Simulation summary

Task: estimate the r²SCAN+rVV10 result for F₂ adsorbed on dehydrated a-SiO₂ with strained, exposed Si sites and a free OH density of 1.4 nm⁻² (coverage 0.69 per nm², intact) (remark: one small patch, and a learned potential made the glass; the surface is metastable, as it has a lower form; at best metastable, as a reacted form is lower in r2SCAN+rVV10).
Answer: shortest nonbonded distance from adsorbate F to surface O 2.53 Å and largest change in F-F bond length on adsorption 0.010 Å